* monoclinic ZrO₂, Ca(Zr)-Cl(O) pair, in its lowest form at each charge: DD-r2SCAN (remark: the supercell may bias an open shell's anisotropy; unreliable, as a carrier is only weakly bound; not checked against measurements) slope of the formation energy with tensile biaxial strain in the (001) plane (charge -2, Fermi level at the valence band top) -445 meV/%, slope of the formation energy with tensile strain under uniaxial stress along [100] (charge -2, Fermi level at the valence band top) -142 meV/%
* alpha-Al2O3 in R-3c, Cl on O's site next to Zn on Al's site, in its lowest form at each charge: r2SCAN meta-GGA (remark: the supercell may bias an open shell's anisotropy; not checked against measurements) slope of the formation energy with tensile biaxial strain in the (001) plane (charge +1, Fermi level at the valence band top) -353 meV/%, slope of the formation energy with tensile strain under uniaxial stress along [100] (charge +1, Fermi level at the valence band top, minimum over orientations) -134 meV/%, slope of the formation energy with tensile strain under uniaxial stress along [100] (charge +1, Fermi level at the valence band top, maximum over orientations) -109 meV/%
* monoclinic HfO₂, La(Hf)-Ta(Hf) pair, in its lowest form at each charge: r2SCAN meta-GGA (remark: the supercell may bias an open shell's anisotropy; not checked against measurements) slope of the formation energy with tensile biaxial strain in the (001) plane (charge +1, Fermi level at the valence band top) -149 meV/%, slope of the formation energy with tensile strain under uniaxial stress along [100] (charge +1, Fermi level at the valence band top) 4 meV/%
* alpha-quartz SiO2 in P3221, Hf on Si's site next to Hf on Si's site, in its lowest form at each charge: r2SCAN meta-GGA (remark: the supercell may bias an open shell's anisotropy; depends on the cell's size; not checked against measurements) slope of the formation energy with tensile biaxial strain in the (001) plane (charge +1, Fermi level at the valence band top) -92 meV/%, slope of the formation energy with tensile strain under uniaxial stress along [100] (charge +1, Fermi level at the valence band top, minimum over orientations) -66 meV/%, slope of the formation energy with tensile strain under uniaxial stress along [100] (charge +1, Fermi level at the valence band top, maximum over orientations) 3 meV/%
* ordered Hf₀.₅Zr₀.₅O₂ in No. 7, La(Hf)-Ti(Hf) pair, an ordered alloy, in its lowest form at each charge: DD-r2SCAN (remark: the pair may not be bound; the supercell may bias an open shell's anisotropy; not checked against measurements) slope of the formation energy with tensile biaxial strain in the (001) plane (charge -2, Fermi level at the valence band top) -242 meV/%, slope of the formation energy with tensile strain under uniaxial stress along [100] (charge -2, Fermi level at the valence band top) -33 meV/%
* β-Ga₂O₃, Fe(Ga)-Hᵢ pair, in its lowest form at each charge: HSE06 hybrid DFT (remark: the pair may not be bound; the supercell may bias an open shell's anisotropy; not checked against measurements) slope of the formation energy with tensile biaxial strain in the (001) plane (charge +2, Fermi level at the valence band top) -21 meV/%, slope of the formation energy with tensile strain under uniaxial stress along [100] (charge +2, Fermi level at the valence band top) -36 meV/%
* β-Si₃N₄, Fe(Si) defect, in its lowest form at each charge: r2SCAN meta-GGA (remark: the spin is unsure; the supercell may bias an open shell's anisotropy; a doubtful electronic state; not checked against measurements) slope of the formation energy with tensile biaxial strain in the (001) plane (charge 0) -101 meV/%, slope of the formation energy with tensile strain under uniaxial stress along [100] (charge 0, minimum over orientations) -64 meV/%, slope of the formation energy with tensile strain under uniaxial stress along [100] (charge 0, maximum over orientations) 8 meV/%
* HfSiO₄ in No. 141, vanadium incorporated on the hafnium sublattice, in its lowest form at each charge: r2SCAN meta-GGA (remark: the supercell may bias an open shell's anisotropy; not checked against measurements) slope of the formation energy with tensile biaxial strain in the (001) plane (charge -1, Fermi level at the valence band top) 68 meV/%, slope of the formation energy with tensile strain under uniaxial stress along [100] (charge -1, Fermi level at the valence band top, minimum over orientations) 9 meV/%, slope of the formation energy with tensile strain under uniaxial stress along [100] (charge -1, Fermi level at the valence band top, maximum over orientations) 56 meV/%
* periclase (MgO), N(O)-N(O) pair, in its lowest form at each charge: DD-r2SCAN (remark: the supercell may bias an open shell's anisotropy; not checked against measurements) slope of the formation energy with tensile biaxial strain in the (001) plane (charge -1, Fermi level at the valence band top, minimum over orientations) -123 meV/%, slope of the formation energy with tensile biaxial strain in the (001) plane (charge -1, Fermi level at the valence band top, maximum over orientations) -92 meV/%, slope of the formation energy with tensile strain under uniaxial stress along [110] (charge -1, Fermi level at the valence band top, minimum over orientations) -92 meV/%, slope of the formation energy with tensile strain under uniaxial stress along [110] (charge -1, Fermi level at the valence band top, maximum over orientations) 6 meV/%